According to HSE06 hybrid DFT, Mo on the Nb site in NbSc2LiO6 in R3 (1 of 4 replaced) (remark: doubtful: differences from other cells or methods may come from unequal k-meshes, smearings or other settings) has a largest on-site spin moment of 0.541 Bohr magnetons.